{"formula": "Ti₄NbCN₄", "sg": "R3m, rhombohedral", "case": "neutral missing titanium atom (v_Ti) (site 3 of 4), 40-atom cell, from the pure elements", "xc": "hybrid DFT (HSE06)", "remark": "doubtful: it includes the strain energy of another functional's geometry", "energy of formation [eV]": 3.00}
{"formula": "Cd6SSe5", "sg": "Cmmm", "case": "neutral Cd vacancy (site 4 of 4), 24-atom cell, from the pure elements", "xc": "DFT (PBEsol)", "energy of formation [eV]": 2.12}
{"formula": "CdHg₅SeTe₅", "sg": "P1, triclinic", "case": "neutral selenium on the mercury site (Se_Hg) (site 4 of 5), 24-atom cell, from the pure elements", "xc": "hybrid DFT (HSE06)", "remark": "doubtful: it includes the strain energy of another functional's geometry", "energy of formation [eV]": 1.79}
{"formula": "Ca₅As₄P₄", "sg": "C2/m, monoclinic", "case": "neutral missing calcium atom (v_Ca) (site 2 of 3), 26-atom cell, from the pure elements", "xc": "hybrid DFT (HSE06)", "remark": "doubtful: it includes the strain energy of another functional's geometry", "energy of formation [eV]": 5.03}
{"formula": "Sn5GeSe6", "sg": "C2/m", "case": "neutral Sn-on-Se antisite (site 2 of 2), 36-atom cell, from the pure elements", "xc": "DFT (PBEsol)", "remark": "doubtful", "energy of formation [eV]": 1.57}
{"formula": "ordered In₀.₅Ga₀.₅Se₀.₂₅Te₀.₇₅", "sg": "P3m1, trigonal", "case": "neutral missing tellurium atom (v_Te) (site 1 of 3), 32-atom cell, from the pure elements", "xc": "PET-OMat-S+D3(BJ) (machine-learned potential)", "energy of formation [eV]": 1.72}
{"formula": "Y₂Pt₃ZnGa₄", "sg": "P4̄m2, tetragonal", "case": "neutral missing yttrium atom (v_Y), 30-atom cell, from the pure elements", "xc": "hybrid DFT (HSE06)", "remark": "doubtful: it includes the strain energy of another functional's geometry", "energy of formation [eV]": 4.37}
{"formula": "YCu₄P₂", "sg": "P4₂/mnm, tetragonal", "case": "neutral phosphorus on the copper site (P_Cu), 28-atom cell, from the pure elements", "xc": "r²SCAN+SOC", "remark": "doubtful: it includes the strain energy of another functional's geometry", "energy of formation [eV]": 1.56}
{"formula": "ordered In₀.₅Ga₀.₅AlS₃", "sg": "C2/c, monoclinic", "case": "neutral missing sulfur atom (v_S) (next to 1 Al, 1 Ga and 1 In), 40-atom cell, from the pure elements", "xc": "r²SCAN+rVV10", "energy of formation [eV]": 2.51}
{"formula": "V₁₂Ga₃Sn", "sg": "Pmmm, orthorhombic", "case": "neutral vanadium on the gallium site (site 2 of 2), 32-atom cell, from the pure elements", "xc": "r²SCAN+SOC", "energy of formation [eV]": 0.51}
{"formula": "Sc5Rh2Au", "sg": "Fmmm", "case": "neutral Au vacancy, 32-atom cell, from the pure elements", "xc": "hybrid DFT (HSE06)", "remark": "doubtful: it includes the strain energy of another functional's geometry", "energy of formation [eV]": 2.71}
{"formula": "Hf₂Ta₂WC₅", "sg": "R3̄m, rhombohedral", "case": "neutral missing tungsten atom (v_W), 40-atom cell, from the pure elements", "xc": "DFT (r2SCAN)", "energy of formation [eV]": 1.49}